Compound; Symmetry; Case; Theory; Calculated energy gap [eV]
zinc metasilicate; No. 167; -; DFT-r2SCAN; 3.1
K2HI; No. 123; -; DFT-HSE06; 3.9
NaCl-type sodium hydride; -; -; HSE06@PBE; 4.9
CsBr2F; No. 123; biaxial ε∥ = +3%, (001) plane; HSE06@PBE; 3.2